| Crystal | Symmetry | Functional | Result |
|---|---|---|---|
| Ba6Mg5In | Immm | DFT-r2SCAN | nearest neighbours (Ba–In) 3.69 Å; nearest neighbours (Ba–Mg) 3.75 Å |
| KNa2MgH5 | Immm | DFT-r2SCAN | nearest neighbours (Mg–H) 1.91 Å; nearest neighbours (Na–H) 2.32 Å; nearest neighbours (K–H) 2.87 Å |
| FrYMnSe3 | Cmcm | r2SCAN+rVV10 | nearest neighbours (Mn–Se) 2.48 Å; nearest neighbours (Y–Se) 2.88 Å; nearest neighbours (Fr–Se) 3.68 Å |
| LaFeCoGe2 | I-4m2 | DFT-r2SCAN | nearest neighbours (Co–Ge) 2.41 Å; nearest neighbours (Fe–Ge) 2.41 Å; nearest neighbours (La–Ge) 3.24 Å |
| C12H8CoCuN8O4 | C2/c | r2SCAN+rVV10 | nearest neighbours (Co–N) 2.08 Å |
| KZnPO4 | Pna21 | DFT-r2SCAN | nearest neighbours (P–O) 1.53 Å; nearest neighbours (Zn–O) 1.93 Å; nearest neighbours (K–O) 2.70 Å |
| Pd2In2Bi | P4/mbm | DFT-r2SCAN | nearest neighbours (Pd–In) 2.82 Å; nearest neighbours (Pd–Bi) 3.05 Å |
| V3Mo2Pd | P4/mmm | DFT-r2SCAN | nearest neighbours (V–Mo) 2.59 Å; nearest neighbours (V–Pd) 2.71 Å |